LiH3N3C3Se3Cl in R3m, rhombohedral by r²SCAN => computed bandgap energy 1.28 eV
Co5GaC2 in Immm, orthorhombic, biaxial ε_∥ = +0.5%, (001) plane by HSE => computed bandgap energy 0.00 eV